{"compound": "the gas-phase dissociative ionization e⁻ + AlHMe → AlH + CH3⁺ + 2 e⁻", "method": "PBE0-D3(BJ)//ωB97X-D3(BJ)", "remark": "not checked against measurements", "thermochemical threshold Eth(0 K) [eV]": 12.06}
{"compound": "gas-phase dissociative ionization e⁻ + Te(NMe2) → Te⁺ + NMe2 + 2 e⁻", "method": "ωB97M-V//ωB97X-D3(BJ)", "remark": "not checked against measurements", "thermochemical threshold Eth(0 K) [eV]": 10.83}
{"compound": "electron-impact ion-pair formation from gas-phase C₂F₅Cl giving CF₃CFCl⁺ and F⁻", "system": "parent molecule: chloropentafluoroethane", "method": "ωB97M-V//ωB97X-D3(BJ)", "remark": "not checked against measurements", "thermochemical threshold Eth(0 K) [eV]": 10.51}
{"compound": "the gas-phase ion-pair formation e⁻ + MoO2Cl2(SMe2) → MoO2Cl(SMe2)⁺ + Cl⁻ + e⁻", "method": "B2GP-PLYP-D3(BJ)//ωB97X-D3(BJ)", "remark": "not checked against measurements", "thermochemical threshold Eth(0 K) [eV]": 7.04}
{"compound": "electron-impact ion-pair formation from gas-phase HfCl₃Br giving HfCl₃⁺ and Br⁻", "method": "PBE0-D3(BJ)//ωB97X-D3(BJ)", "remark": "not checked against measurements", "thermochemical threshold Eth(0 K) [eV]": 9.00}
{"compound": "gas-phase ion-pair formation e⁻ + RhCp(PMe3) → Rh(PMe3)⁺ + Cp⁻ + e⁻", "method": "PBE0-D3(BJ)//ωB97X-D3(BJ)", "remark": "not checked against measurements; a ground state's spin is unsure", "thermochemical threshold Eth(0 K) [eV]": 7.21}
{"compound": "gas-phase dissociative electron attachment e⁻ + SiH3(NEt2) → SiH2(NEt2)⁻ + H", "method": "B2GP-PLYP-D3(BJ)//ωB97X-D3(BJ)", "remark": "not checked against measurements", "thermochemical threshold Eth(0 K) [eV]": 2.70}
{"compound": "gas-phase dissociative ionization e⁻ + InCl2(StBu) → InCl2⁺ + StBu + 2 e⁻", "method": "B2GP-PLYP-D3(BJ)//ωB97X-D3(BJ)", "remark": "not checked against measurements", "thermochemical threshold Eth(0 K) [eV]": 11.07}